Simulation summary

Crystal & Space group & Functional & Remark & net spin moment [Bohr magnetons per atom] & experimental value \\
\hline
Na3Mn4AgBi4 & I4mm & r2SCAN+rVV10 & - & 0.00 & - \\
ThCo2B2 & Fddd & r²SCAN & - & 0.00 & - \\
Pr2Zn3 & Immm & GGA-PBE & 4f moments left out & 0.00 & - \\
Ti10Mo3Al7 & R-3m & GGA-PBE & - & 0.00 & - \\
anti-CdI2-type dititanium oxide & - & GGA-PBE & - & 0.00 & - \\
La7Rh3 & P63mc & r²SCAN & - & 0.00 & - \\
bismuth telluroiodide & Pnma & r2SCAN+D4 & - & 0.00 & - \\
magnesium manganite & I41/amd & r²SCAN & - & 0.00 & MgMn2O4 (phase not stated): saturation moment per atom 0.029 μB (4.2 K, approximate) \\
V3BrCl5 & Cm & r²SCAN & - & 0.00 & - \\
Rh2Te3 & Pbcn & GGA-PBE & - & 0.00 & - \\
CrVO3F & P1 & r2SCAN+U & - & 0.67 & - \\
Cs3CoO4 & Pmma & r2SCAN+U & - & 0.00 & - \\
TiAuIn & F-43m & r²SCAN & - & 0.00 & - \\
MgHfPt2Bi2 & I-42d & r²SCAN & - & 0.00 & - \\
VMoN2 & P63/mmc & GGA-PBE & - & 0.00 & - \\
Lu2Mo2C3 & C2/m & r²SCAN & - & 0.00 & - \\
Lu3ScTe6 & C2/m & r2SCAN+rVV10 & - & 0.00 & - \\
BaNiP & P63/mmc & r²SCAN & - & 0.00 & - \\
BaCaThO4 & Cmc21 & r²SCAN & - & 0.00 & - \\
TiNb2Br6 & P1 & r2SCAN+rVV10 & - & 0.00 & - \\
CaAlSn & P63/mmc & r²SCAN & - & 0.00 & - \\
BaFeSiO4 & Cc & r2SCAN+U & - & 0.00 & - \\
K2CoMnS4 & I-4 & r²SCAN & - & 0.00 & - \\
V2Co3RhGa2 & P42/mcm & GGA-PBE & - & 0.50 & - \\